[r²SCAN on HSE06 geometries] w-AlN, Al-site Pt (Pt_Al), charge +2, spin 1/2, about Cs symmetry, nucleus: Al with 4 N at 1.86 to 1.90 Å, 3.23 Å from the atom with the most spin, mean of 2 alike: e²qQ/h of ²⁷Al = 5.51 MHz, N↑ − N↓ in the atom's Voronoi cell = 0.011 electrons